formula, system, theory, remark, mean static permittivity (at fixed strain), "static permittivity normal to the film (at fixed strain, with its long axis at about 55° to the film's normal, its twofold axis at about 55° to the film's normal and the normal within its obtuse angle)", mean optical permittivity, lowest principal static permittivity (at fixed strain), middle principal static permittivity (at fixed strain), highest principal static permittivity (at fixed strain)
monoclinic (P21/c) ZrO2 with Si on 6.25% of the cation sites, "clamped to the polar phase's (111) plane at +3% biaxial strain, in its own lowest orientation, one quasi-random Zr30Si2O64 cell", PBEsol, not checked against measurements, 22.2, 21.8, 5.33, 17.9, 23.8, 25.0